Calculated properties

ωB97M-V//r²SCAN+rVV10 run on non-crystalline TiO2 with 4.1 surface OH groups per square nanometer, reaction [C5H5N]H* + HfCl4 → [C5H5N]HfCl3* + HCl at a full inhibitor layer of pyridine (bound by pyridine + H* → C5H6N*; 1.4 per nm²), in-plane cell area 1.46 nm² (remark: not checked against measurements; a lower path may exist; an unconfirmed saddle; one patch of a glass that a learned potential made; the reference layer relaxed to a lower form) finished: TS energy relative to separated reactants = -0.11 eV, activation barrier relative to the adsorbed state = 1.73 eV
r²SCAN ΔSCF on r²SCAN+rVV10 geometries run on Si-terminated bare CoSi2(111) surface (outermost trilayer Si-Co-Si), surface Co atom (bonded to H and 7 Si; 0.6 Å below the adsorbate-free surface's top heavy atom) beside reacted AlH3(NMe3) (split into C3H11AlN (on Co and Si) and H (on Co)), 0.91 nm⁻² coverage (remark: its lab check passed, but had no case like this; other products may be lower) finished: E_B(Co 2p3/2) − E_B(substrate Co 2p3/2) = -0.06 eV, initial-state term of ΔE_B(Co 2p3/2) relative to the substrate line = 0.06 eV, screening component of the substrate-referenced cobalt 2p3/2 binding-energy shift = -0.12 eV
RPBE//rev-vdW-DF2 run on AlH2(N,N'-dimethylacetamidinate) adsorbed on Ir(111), Me-amd: N,N'-dimethylacetamidinate (remark: the same calculation in rev-vdW-DF2 missed its lab check; a bond is so stretched that an adsorbate may be little more than its pieces) finished: surface binding energy of the adsorbate, E_b (negative if bound) = -3.14 eV, formation energy taking Al(s), CH4(g), NH3(g) and H2(g) as the reference states = 1.85 eV
ωB97M-V//ωB97X-D3(BJ) run on gas-phase dissociation MgMe(NH2)⁻ → Mg(NH2)⁻ + CH3 (remark: not checked against measurements; the ion is at best metastable) finished: dissociation energy D_0 = 1.77 eV
r²SCAN with a full core hole run on non-crystalline In–Ga–Zn oxide with [In]:[Ga]:[Zn] = 10:1:1, O atom (neighbours In at 2.01 Å (which has 6 O), In at 2.05 Å (6 O), In at 2.22 Å (5 O)), pristine structure from quench run 4, 1 eV line broadening, absolute energy scale set by the measured peak of ZnO (remark: such values missed their lab check; a learned potential made the glass) finished: rising-edge energy at 0.25 Mb in the O K-edge absorption spectrum = 531.19 eV, centroid energy of the O K-edge absorption spectrum between 528 and 548 eV = 538.29 eV, oxygen K-edge absorption peak energy (1st of 4 peaks) = 533.0 eV, energy position of oxygen K-edge XANES peak 2 of 4 = 536.1 eV, energy of the 3rd of 4 absorption maxima at the oxygen K edge = 538.8 eV, location of the 4th of 4 maxima in the O K-edge absorption cross-section = 546.5 eV
DFT (r2SCAN) run on low-density a-InGaZnO4 (5.24 g/cm³) with interstitial H, OH species in charge state +1, O–Ga bond length 1.88 Å, O–In bond length 2.17 Å, nonbonded H···O 2.0 Å to the next O (remark: a learned potential made the glass; this method's wavenumbers just missed their lab check) finished: O-H stretching vibration wavenumber without anharmonic correction = 3516 cm⁻¹, R_O-H = 0.977 Å, net Bader charge of H = 0.60 e
r²SCAN+rVV10 run on freestanding (110)-oriented monoclinic ZrO2 (P21/c) thin film with a thickness of 4 cation layers, unpassivated (remark: not checked against measurements; the k-mesh can miss a band edge) finished: mean IE of the two faces = 6.21 eV, electron affinity averaged over both surfaces = 1.97 eV, computed energy gap (counting any surface states) = 4.24 eV
hybrid DFT (HSE06) run on ytterbium-doped Hf0.5Zr0.5O2, monoclinic P21/c polymorph, 6.25% cation-site substitution, 1.56% of O sites vacant as compensation, fully relaxed Hf15Zr15Yb2O63 supercell, one special quasi-random structure (remark: not checked against measurements; 4f levels left out) finished: computed energy gap (counting any defect levels) = 4.98 eV
CCSD(T)//ωB97X-D3(BJ) run on gas-phase electron-impact dissociative ionization e + SiCl(NH2) → Si(NH2)⁺ + Cl + 2e (remark: not checked against measurements) finished: thermochemical threshold E_th(0 K) = 11.30 eV
RPBE//rev-vdW-DF2 run on F-transfer step from adsorbed PF2 to the Rh(211) surface, PF2* → PF* + F* finished: activation energy from the adsorbed reactant = 0.66 eV
DFT (r2SCAN) run on Os (osmium) [P63/mmc, no. 194], substitutional Hf solute on the Os site at the (0001) deformation fault (I2) finished: Q_Bader(Hf), site nearest the fault plane = 1.72 e, shortest interatomic distance from Hf at the site adjacent to the fault plane (closest site) = 2.766 Å, Q_Bader(Hf), far from the fault = 1.69 e, nearest-neighbor distance of Hf far from the fault = 2.732 Å, relaxation volume Ω_rel in the bulk-like region distant from the fault = 5.4 Å3
DFT (r2SCAN) run on low quartz (silicon(IV) oxide), Si-site Mg, N↑ − N↓ equivalent to 0 μB at q = 0 and 1 μB at q = -1 (remark: it has rearranged away from the named sites; the spin is unsure; a lower electronic state was found; such values missed their lab check) finished: structural relaxation energy of the q = 0 state from the atomic positions of the q = -1 state = 0.63 eV, structural relaxation energy of the q = -1 state from the atomic positions of the q = 0 state = 5.57 eV
optB88-vdW//rev-vdW-DF2 run on (201)-oriented PdAl surface [P213, no. 198], outer planes as cut: Pd/Al/Al/Al at depths of 0.0/0.2/0.5/0.9 Å (remark: not checked against measurements) finished: surface energy σ (at mid-range chemical potentials) = 1.77 J m⁻²
CCSD(T)//ωB97X-D3(BJ) run on reaction TaHCl2(g) + e⁻ → TaHCl(g) + Cl⁻(g) (remark: not checked against measurements; a ground state's spin is unsure) finished: thermochemical threshold E_th(0 K) = 1.75 eV
r²SCAN with semicore states run on amorphous Ga-Zn mixed oxide with a molar Ga-to-Zn ratio of 1:1, Zn atom (bonded to 4 O at 1.87 to 1.97 Å), non-defective cell, melt-quench realization 1 (remark: such values missed their lab check; a learned potential made the glass) finished: zinc-67 quadrupolar coupling C_Q = -19.6 MHz
ωB97M-V/SMD//B3LYP-D4 run on H3PO4-mediated Ge–O bond scission in the GeO2 model cluster GeF3-OGe(OH)3 in water, associative pathway, 3 additional explicit waters, etchant concentration 1 mol/L (remark: this method missed its lab check) finished: Gibbs free energy of activation ΔG‡ at 25 °C for the greatest climb from the reactants or any previously reached minimum = 48.5 kJ mol⁻¹, lg(k/s⁻¹) per bond from Eyring theory at 25 °C and c(etchant) = 1 mol/L = 4.3
transition-state theory on optB88-vdW//r²SCAN+rVV10 run on W(110) (clean surface), pinacolborane adsorbed, lateral cell area 1.13 nm², under 10 Pa of gas (remark: not checked against measurements) finished: log10 of the equilibrium fractional coverage by the intact molecule at 250 °C, ignoring reactions = 0.0
PBE0-D3(BJ)//ωB97X-D3(BJ) run on gas-phase dissociation Ta(OEt)5 → Ta(OEt)4 + OEt (remark: not checked against measurements; a structure keeps a stray imaginary mode) finished: bond cleavage energy at 0 K = 4.27 eV
DFT (r2SCAN) run on hydrogen interstitial (H_i) in amorphous Ga-Zn oxide with Ga:Zn = 5:1, charge state +1, H forms a hydroxyl on an O with two Ga neighbours (1.86, 1.90 Å), nearest other O 1.78 Å from H (remark: a learned potential made the glass; this method's wavenumbers just missed their lab check) finished: O-H stretching vibration wavenumber without anharmonic correction = 3368 cm⁻¹, R_O-H = 0.983 Å, net Bader charge of H = 0.64 e
r²SCAN-D4//ωB97X-D3(BJ) run on electron attachment to an isolated MoCl4(OH) molecule with dissociation into neutral MoCl4 and the OH⁻ anion (remark: not checked against measurements) finished: thermochemical threshold E_th(0 K) = 1.04 eV
rev-vdW-DF2 run on the reaction BOH* → OH* + B* on Mo(110) (remark: this method missed its lab check) finished: activation energy from the adsorbed reactant = 1.37 eV
RPBE run on H2Se adsorbed on bare Ru(0001), coverage 0.99 per nm², intact (remark: at best metastable, as a reacted form is lower in r2SCAN+rVV10) finished: d_min(Se_ads-Ru_surf) = 2.55 Å
r²SCAN-D4//ωB97X-D3(BJ) run on gas-phase dissociative electron attachment e⁻ + SeCl(OiPr) → SeCl⁻ + OiPr (remark: not checked against measurements) finished: thermochemical threshold E_th(0 K) = -0.06 eV
HSE06 ΔSCF on r²SCAN+rVV10 geometries run on hydrogen-passivated Si(100)-2×1 surface with a single H on every dimer atom, N atom (in C3CoNO4; bonded to O and Co, and to Si of the surface) of reacted Co(CO)3(NO) (inserted into a surface Si-Si bond), 0.85 nm⁻² coverage (remark: not checked against measurements; other products may be lower; less sure, as electrons probably drifted into a level that the hole pulls down) finished: binding-energy shift ΔE_b of the N 1s photoemission peak, taking N attached to both O and Co in gas-phase Co(CO)3(NO) as zero = -5.45 eV
r²SCAN ΔSCF on HSE06 geometries run on Si(001)–SiO2 interface model 2, Si atom (bonded to 1 H at 1.65 Å, 1 O at 1.72 Å and 3 Si at 2.39 to 2.43 Å; bonded to the added H; 2.1 Å into the Si from the interface) at interstitial H (charge -1; 3.1 Å into the Si from the interface) in a stack (remark: atoms' shifts narrowly missed their lab check; one small model of the interface; the frozen core made Si's shifts 12% too large in test molecules) finished: Si 2p XPS chemical shift from the mean binding energy inside the defect-free silicon = 0.29 eV
RPBE//r²SCAN+rVV10 run on m-HfO2(-111) chlorinated to 9.2 Cl per nm², reaction Hf(C2H5)3* + Cl* + C2H6(g) → Hf(C2H5)4* + HCl(g) at a top Hf atom (originally bonded to 4 O and 3 Cl), 1.31 nm² slab cell (remark: not checked against measurements; includes the strain of a crowded layer; may include a rearrangement of the surface) finished: ligand uptake energy (negative = exothermic) = 3.22 eV
rev-vdW-DF2//r²SCAN+rVV10 run on H-terminated Si0.5Ge0.5(100)-(2×1) (one H per dimer atom), reaction Ge-H* + Ru(tmm)(CO)3 → Ge-Ru(CO)3(tmm·H)* (Ru(tmm)(CO)3 = tricarbonyl(trimethylenemethane)ruthenium), in-plane cell area 1.22 nm² (remark: not checked against measurements; one random arrangement of the alloy) finished: reaction energy from the separated reactants to the adsorbed products = -1.02 eV
B2GP-PLYP-D3(BJ)//ωB97X-D3(BJ) run on the gas-phase dissociative ionization e⁻ + SiFI → SiF⁺ + I + 2 e⁻ (remark: not checked against measurements) finished: thermochemical threshold E_th(0 K) = 10.40 eV
DFT (r2SCAN) run on F_i defect in amorphous In-Ga-Zn oxide, cation ratio In:Ga:Zn = 1:2:1, fluoride site in the -1 state, F bound to 2 Ga (1.90, 2.10 Å), E_F at the CB edge, ref. ½F2 (remark: a learned potential made the glass; not checked against measurements; one site in one model; includes a lasting rearrangement of the glass) finished: defect formation energy, q = -1 = -3.41 eV
CCSD(T)//ωB97X-D3(BJ) run on gas-phase ion-pair formation e⁻ + AsMe2(NCO) → AsMe2⁺ + NCO⁻ + e⁻ (remark: not checked against measurements) finished: thermochemical threshold E_th(0 K) = 7.82 eV
transition-state theory on optB88-vdW//r²SCAN+rVV10 run on amorphous Al2O3 with 7.2 OH per nm², reaction O-H* + GeCl4 → O-GeCl3* + HCl, 1.11 nm² cell, gas at 10 Pa (remark: r2SCAN+rVV10 missed its lab check on sticking probabilities; includes a surface proton's move; one patch of a glass that a learned potential made; the slab has a lower form) finished: Arrhenius parameter E_a for the rate constant from the adsorbed state at 250 °C = 0.16 eV, common logarithm of the forward reaction rate coefficient (per second, from the adsorbed state) at 250 °C = 10.9
CCSD(T)//ωB97X-D3(BJ) run on unimolecular decomposition of N2H4 to 2 NH2 in the gas phase, parent molecule: hydrazine (remark: not checked against measurements) finished: bond cleavage energy at 0 K = 2.68 eV